vdW-DF-cx predicts that a (111)-oriented surface of cubic MnSb$_{2}$ [Pa-3] (3.7 Å thin film) (remark: doubtful: it includes the strain energy of another functional's geometry) has a surface energy of 0.71 J/m².

SCAN+rVV10 predicts that a (10-10)-oriented surface of hexagonal SrPt$_{3}$Si$_{2}$ [P6$_{3}$/mmc] (10.9 Å thin film) (remark: doubtful: it includes the strain energy of another functional's geometry) has a surface energy of 1.88 J/m².

r²SCAN gives a (11-20)-oriented surface of rhombohedral Na$_{2}$TiTeO$_{6}$ [R-3] (8.1 Å thin film) a surface energy of 1.19 J/m².

HSE gives a (100)-oriented surface of tetragonal YZrAs [I4/mmm] (4.0 Å thin film) (remark: doubtful: it includes the strain energy of another functional's geometry) a surface energy of 1.46 J/m².

GGA-PBEsol predicts that a (100)-oriented surface of tetragonal In$_{4}$GeS$_{3}$ [I4/mmm] (8.4 Å thin film) has a surface energy of 0.40 J/m².

LDA gives the (11-20) surface of Nb3VGa2C2 [P3m1] (7.7 Å film) (remark: doubtful: it includes the strain energy of another functional's geometry) a surface energy of 2.93 J/m².

HSE12s predicts that a (101)-oriented surface of tetragonal VSn$_{2}$ [I4/mcm] (10.3 Å thin film) (remark: doubtful: it includes the strain energy of another functional's geometry) has a surface energy of 0.98 J/m².

PET-MAD-S 1.6 (machine-learned potential) gives a (110)-oriented surface of monoclinic Pb$_{4}$SnSe$_{5}$ [C2/m] (8.1 Å thin film) a surface energy of 0.36 J/m².